Simulation summary

Task: estimate the PBE0-D3(BJ) result for the gas-phase reaction ZrCl4(SMe2) → ZrCl4 + Me2S.
Answer: Zr-S internuclear distance to the outgoing ligand in the undissociated reactant 2.805 angstrom, Wiberg-Mayer bond order to the leaving group (total) 0.35, relaxed force constant of the dissociating bond 57 N/m, Σq_Bader over the atoms of the leaving ligand, reactant state 0.10 e and unrelaxed electronic dissociation energy 108 kJ/mol